Computed values

We ran r²SCAN+rVV10 on NaAgZrTe3 (P2_1/m, monoclinic) and found that its electron effective mass m* is 0.51 m0.
When Dy2MgGe2 (P4/mbm, tetragonal) is calculated with r2SCAN, the shear modulus is 62.6 GPa, the Young's modulus E is 149 GPa, the Poisson ratio is 0.19, the density is 7.42 g/cc, the bulk modulus −V(∂P/∂V) is 79.8 GPa and the universal anisotropy is 0.38.
When GaAlV2O6 (R3, rhombohedral) is calculated with r²SCAN+U, the bulk modulus is 229 GPa.
We ran r2SCAN on SrRhPb (C2/m, monoclinic) and found that its DOS at E_F is 0.45 per eV per atom.